Calculated properties

We ran r²SCAN+rVV10 on interstitial Au in 2H-MoTe2 [P63/mmc] and found that its d$_{min}$(Au–Te), q = +1 is 2.52 angstrom, its d$_{min}$(Au–Te), q = 0 is 2.81 angstrom and its d$_{min}$(Au–Te), q = -1 is 2.81 angstrom.

We ran rev-vdW-DF2//r²SCAN+rVV10 on the reaction O-SiH2Me* + H2O → O-SiHMe(OH)* + H2 (co-reactant's ligand exchange; following O-H* + SiH3Me → O-SiH2Me* + H2; the grafted Si is bonded to one O of the surface) on a-SiO$_{2}$ (4.1 OH/nm²) (simulation box cross-sectional area: 1.45 nm2) (remark: not checked against measurements; one patch of a glass that a learned potential made) and found that its initial-state adsorption energy ΔE$_{ads}$ (negative if energetically favourable) is -0.65 eV, its reaction energy from separated reactants to separated products is -1.21 eV, its E$_{rxn}$ at the preferred site among those considered (non-interacting reactants to non-interacting products) is -1.29 eV, its net energy change for adsorption plus surface reaction, starting from separated reactants and excluding product desorption is -1.25 eV and its E$_{des}$ of the gas-phase product is 0.04 eV.

When Y,Si-codoped m-ZrO$_{2}$ (P21/c), 12.5% Y and 6.25% Si per cation site, compensating V_O on 3.12% of O sites (fully relaxed, single Zr$_{26}$Y$_{4}$Si$_{2}$O$_{62}$ SQS) is calculated with DFT (PBEsol), the mean strain-clamped static permittivity, electronic plus ionic is 20.1, the lowest principal static dielectric constant at constant strain is 17.7, the intermediate principal component of the static permittivity tensor (clamped) is 19.6 and the ε$_{max}$^S (static, largest principal value) is 22.9.

When an In atom (neighbours O at 2.08, 2.12, 2.14 and 2.18 Å; H at 1.87 Å; nearest metal In at 3.10 Å; 1.87 Å from the defect) at an O vacancy holding two H (charge +2; as one H on metal and a hydroxyl; the missing O was bonded to 2 In and 2 Zn; nearest metals In at 2.1 Å, Zn at 2.1 Å, Zn at 2.4 Å, In at 2.8 Å and Zn at 3.0 Å) in amorphous In-Zn oxide (In:Zn = 1:2) is calculated with r2SCAN meta-GGA (remark: such values missed their lab check, which had only other elements; a learned potential made the glass), the ¹¹⁵In quadrupolar coupling constant C_Q is 263 MHz and the EFG asymmetry parameter η is 0.23.

When the gas-phase dissociative ionization e⁻ + LaH(NEtMe)2 → LaH(NEtMe) + NEtMe⁺ (rearranged) + 2 e⁻ is calculated with r²SCAN-D4//ωB97X-D3(BJ) (remark: not checked against measurements), the 0 K thermochemical threshold energy is 8.65 eV.

When a N interstitial defect (N$_{\mathrm{i}}$) in zircon-type HfSiO$_{4}$ is calculated with r2SCAN meta-GGA (remark: the spin is unsure; a lower state may be missing), the unpaired electron count at charge -3 is 0.0.

We ran HISS on a Sn dopant on a La site (SnLa) in A-La$_{2}$O$_{3}$ (net spin moment: 0 μB for charge +1, 1 μB for charge 0, metastable defect configuration for charge +1) (remark: one charge is never the lowest (negative U)) and found that its ΔQ (+1/0) is 3.74 amu^½ Å and its maximum ionic displacement between the +1 and 0 charge states is 0.21 angstrom.

We ran BEEF-vdW on rev-vdW-DF2 geometries on an ordered monolayer of the phosphonic acid C6H7O3P (R-PO(OH)2 → RPO3H* + ½ H2, R = phenyl) on bare CoSi2(111), ending in a Si-Co-Si trilayer (3.28 molecules per nm², 2 per cell) (remark: not checked against measurements) and found that its φ (uncoated substrate) is 5.37 eV.

When Ar hopping between interstitial positions in RhSi (rhodium silicide) [Pnma, orthorhombic] (Ar_Si configuration at rest, fastest-diffusing direction [010], Ar pressure 1 bar, dilute-solution approximation, compound formation suppressed) is calculated with r²SCAN+rVV10 + harmonic transition-state theory on rescaled r²SCAN geometries and vibrations (remark: not checked against measurements; the small cell strains the interstitial, raising its energy; the small cell strains the saddle, raising its energy; one saddle of the network is mostly a move of host atoms, with an assumed prefactor; a lower path may have been missed), the log10 P (permeability in atoms/m/s, T = 100 °C) is -130.0, the log10 P (permeability in atoms/m/s, T = 400 °C) is -65.4 and the log10 P (permeability in atoms/m/s, T = 800 °C) is -35.4.

When the aqueous cleavage of the Si-N bond of Si(OH)3-NHSiH3 (a cluster model of silicon nitride) by acid hydrolysis with H3O⁺ (2 further explicit waters, etchant at 1 mol/L, associative path) is calculated with r²SCAN-D4/SMD//B3LYP-D4 (remark: this method missed its lab check; ωB97M-V's Si-N barriers are far below those from measured etch rates), the ΔG‡ at 25 °C (maximum rise in G from the reactants or any prior minimum) is 31.1 kJ/mol and the per-bond log10 TST rate (rate in s⁻¹) for 1 M etchant at T = 25 °C is 7.4.

We ran RPBE//rev-vdW-DF2 on the reaction Ru(C2H5)Cp(CO)2* → Ru(C2H5)Cp(CO)* + CO* on Ru(10-15) precovered with 1.8 (Cp) per nm² (slab area 1.69 × 10⁻¹⁴ cm² per cell) and found that its activation energy (E$_{a}$) relative to the adsorbed reactant state is 0.08 eV and its TS energy vs. gas-phase reactant is -0.46 eV.

We ran r²SCAN+rVV10//rev-vdW-DF2 on the reaction Mo((CH3)3CN)2(N(CH3)2)2* → Mo(CH3C(CH2)(CH3)N)((CH3)3CN)(N(CH3)2)2* + H* on Si-terminated Mo5Si3(110) (remark: this method puts whole depositions too far uphill) and found that its reaction energy relative to isolated adsorbed species, without coadsorbate interactions is -0.46 eV.